DFT-PBEsol run on ordered Ta0.5Nb0.5P (Imm2, no. 44), +2% biaxial strain in the (001) plane finished: lowest optical phonon at the zone centre (negative if imaginary) = 151.3 cm⁻¹
DFT-PBE run on L12 LaPd3 (Pm-3m), -2% biaxial strain in the (001) plane finished: mean Fermi velocity = 7.227 10⁵ m/s, energy relative to the unstrained cell = 8.544 meV/atom, mean in-plane stress, positive in tension = -3.716 GPa
rev-vdW-DF2 run on germanium diselenide (GeSe2) (Ibam, no. 72), on the lattice of SiSe2 finished: computed band gap = 0.37 eV; vs experimental value: unstrained GeSe2 (amorphous): optical gap = 2.2 eV (optical absorption)
PBE+D3(BJ) run on ZrSSe (P3m1, no. 156), +1.2% uniaxial strain along [11-20] (remark: without LO-TO splitting) finished: highest zone-center phonon frequency = 306 cm-1
SevenNet-0 (machine-learned potential) run on calcium molybdenum iron silicide (Ca2MoFeSi2) (P-4m2, no. 115) finished: elastic constant C44 = 30.75 GPa, Poisson's ratio (Hill average) = 0.239, longitudinal speed of sound in a polycrystal = 4.522 km/s, transverse speed of sound in a polycrystal = 2.647 km/s, elastic Debye temperature = 318.8 K
DFT-PBE run on ordered Cd0.25Zn0.75O (Cm, no. 8), +2% uniaxial strain along [100], other dimensions held (remark: doubtful: the gap is so narrow that the bands may be inverted) finished: mean electron effective mass = 0.07 m_e
TPSS run on CuAsF4 (R-3m, no. 166), on the lattice of CuSbF4 (remark: doubtful) finished: hole mass (harmonic mean over directions) = 6.804 m_e
vdW-DF-cx run on titanium zirconium bismuth bromide (TiZrBi2Br2), 2D slab finished: spin polarisation near the Fermi level = 9.91 %, largest spin moment on one atom = 0.359 μB
DFT-r2SCAN run on hafnium zirconium titanium nitride (Hf2Zr2TiN5) (Immm, no. 71), -1% biaxial strain in the (010) plane finished: density of states within about 0.2 eV of the Fermi level = 0.320 states/eV per atom, energy relative to the unstrained cell = 4.706 meV/atom, mean in-plane stress, positive in tension = -6.610 GPa
PET-OMAD-S (machine-learned potential) run on Nb3Co3SnGeSi2 (Pm), +1% uniaxial strain along [100] finished: volume = 15.2 Å³/atom
DFT (LDA) run on Al3B5As8 (Pmm2, no. 25) finished: mean electron effective mass = 0.26 m_e
rev-vdW-DF2 run on GeSb2Se4, 2D slab (remark: doubtful) finished: ionization energy = 5.05 eV